Calculated properties

wurtzite AlN was studied in derived from diffusion Monte Carlo on cohesion (with LDA's fixed nodes) and from the RPA on formation and cohesion (on r2SCAN's orbitals), where its cohesive-energy deficit in the random-phase approximation (RPA) equals 0.19 eV atom⁻¹.
Na₃BS₃ [C2/c] was studied in derived from diffusion Monte Carlo on cohesion (with LDA's fixed nodes) and from the RPA on formation and cohesion (on r2SCAN's orbitals), where its cohesive-energy deficit in the random-phase approximation (RPA) equals 0.14 eV atom⁻¹.
BaSeF [C2/m] was studied in derived from diffusion Monte Carlo on cohesion (with LDA's fixed nodes) and from the RPA on formation and cohesion (on r2SCAN's orbitals), where its cohesive-energy deficit in the random-phase approximation (RPA) equals 0.22 eV atom⁻¹.
Within derived from diffusion Monte Carlo on cohesion (with LDA's fixed nodes) and from the RPA on formation and cohesion (on r2SCAN's orbitals), MgBeSe2 [I-42d] is found to have a cohesive-energy deficit in the random-phase approximation (RPA) of 0.19 eV atom⁻¹.
Sr3P6O6N8 [P-3] was studied in derived from diffusion Monte Carlo on cohesion (with LDA's fixed nodes) and from the RPA on formation and cohesion (on r2SCAN's orbitals), where its cohesive-energy deficit in the random-phase approximation (RPA) equals 0.22 eV atom⁻¹.
Within derived from diffusion Monte Carlo on cohesion (with LDA's fixed nodes) and from the RPA on formation and cohesion (on r2SCAN's orbitals), ordered CaSe₀.₂S₀.₈ [I4/mmm] is found to have a cohesive-energy deficit in the random-phase approximation (RPA) of 0.24 eV atom⁻¹.
Within derived from diffusion Monte Carlo on cohesion (with LDA's fixed nodes) and from the RPA on formation and cohesion (on r2SCAN's orbitals), tetragonal SrC₂ [I4/mmm] is found to have a cohesive-energy deficit in the random-phase approximation (RPA) of 0.30 eV atom⁻¹.
Within derived from diffusion Monte Carlo on cohesion (with LDA's fixed nodes) and from the RPA on formation and cohesion (on r2SCAN's orbitals), Mg₃NF₃ [Pm-3m] is found to have a cohesive-energy deficit in the random-phase approximation (RPA) of 0.17 eV atom⁻¹.
Within derived from diffusion Monte Carlo on cohesion (with LDA's fixed nodes) and from the RPA on formation and cohesion (on r2SCAN's orbitals), c-BN is found to have a cohesive-energy deficit in the random-phase approximation (RPA) of 0.33 eV atom⁻¹.
rock-salt BaTe [Fm-3m] was studied in derived from diffusion Monte Carlo on cohesion (with LDA's fixed nodes) and from the RPA on formation and cohesion (on r2SCAN's orbitals), where its cohesive-energy deficit in the random-phase approximation (RPA) equals 0.22 eV atom⁻¹.
NH₃ [P2₁3] was studied in derived from diffusion Monte Carlo on cohesion (with LDA's fixed nodes) and from the RPA on formation and cohesion (on r2SCAN's orbitals), where its cohesive-energy deficit in the random-phase approximation (RPA) equals 0.15 eV atom⁻¹.
LiSCN [Pnma] was studied in derived from diffusion Monte Carlo on cohesion (with LDA's fixed nodes) and from the RPA on formation and cohesion (on r2SCAN's orbitals), where its cohesive-energy deficit in the random-phase approximation (RPA) equals 0.24 eV atom⁻¹.
Within derived from diffusion Monte Carlo on cohesion (with LDA's fixed nodes) and from the RPA on formation and cohesion (on r2SCAN's orbitals), AlSI [P2₁/c] is found to have a cohesive-energy deficit in the random-phase approximation (RPA) of 0.18 eV atom⁻¹.
SrMg₂P₂ [P-3m1] was studied in derived from diffusion Monte Carlo on cohesion (with LDA's fixed nodes) and from the RPA on formation and cohesion (on r2SCAN's orbitals), where its cohesive-energy deficit in the random-phase approximation (RPA) equals 0.02 eV atom⁻¹.
AlPO4 [P21] was studied in derived from diffusion Monte Carlo on cohesion (with LDA's fixed nodes) and from the RPA on formation and cohesion (on r2SCAN's orbitals), where its cohesive-energy deficit in the random-phase approximation (RPA) equals 0.31 eV atom⁻¹.
Sr2Si5N8 [Pmn21] was studied in derived from diffusion Monte Carlo on cohesion (with LDA's fixed nodes) and from the RPA on formation and cohesion (on r2SCAN's orbitals), where its cohesive-energy deficit in the random-phase approximation (RPA) equals 0.16 eV atom⁻¹.
Within derived from diffusion Monte Carlo on cohesion (with LDA's fixed nodes) and from the RPA on formation and cohesion (on r2SCAN's orbitals), Ba₂SrTeO₆ [R-3] is found to have a cohesive-energy deficit in the random-phase approximation (RPA) of 0.09 eV atom⁻¹.
Within derived from diffusion Monte Carlo on cohesion (with LDA's fixed nodes) and from the RPA on formation and cohesion (on r2SCAN's orbitals), Na₆OTe₂ [Fm-3m] is found to have a cohesive-energy deficit in the random-phase approximation (RPA) of 0.11 eV atom⁻¹.
Within derived from diffusion Monte Carlo on cohesion (with LDA's fixed nodes) and from the RPA on formation and cohesion (on r2SCAN's orbitals), LiAsSe2 [Cc] is found to have a cohesive-energy deficit in the random-phase approximation (RPA) of 0.09 eV atom⁻¹.
SiAs₄Se₈ [F-43m] was studied in derived from diffusion Monte Carlo on cohesion (with LDA's fixed nodes) and from the RPA on formation and cohesion (on r2SCAN's orbitals), where its cohesive-energy deficit in the random-phase approximation (RPA) equals 0.08 eV atom⁻¹.
Within derived from diffusion Monte Carlo on cohesion (with LDA's fixed nodes) and from the RPA on formation and cohesion (on r2SCAN's orbitals), ordered Ba₀.₅Sr₀.₅Al₂O₄ [Imm2] is found to have a cohesive-energy deficit in the random-phase approximation (RPA) of 0.26 eV atom⁻¹.
Within derived from diffusion Monte Carlo on cohesion (with LDA's fixed nodes) and from the RPA on formation and cohesion (on r2SCAN's orbitals), ordered MgTe₀.₇₅Se₀.₂₅ [Pm-3m] is found to have a cohesive-energy deficit in the random-phase approximation (RPA) of 0.17 eV atom⁻¹.
Within derived from diffusion Monte Carlo on cohesion (with LDA's fixed nodes) and from the RPA on formation and cohesion (on r2SCAN's orbitals), β-Si3N4 [P63/m] is found to have a cohesive-energy deficit in the random-phase approximation (RPA) of 0.27 eV atom⁻¹.
Within derived from diffusion Monte Carlo on cohesion (with LDA's fixed nodes) and from the RPA on formation and cohesion (on r2SCAN's orbitals), orthorhombic BeSiN₂ is found to have a cohesive-energy deficit in the random-phase approximation (RPA) of 0.24 eV atom⁻¹.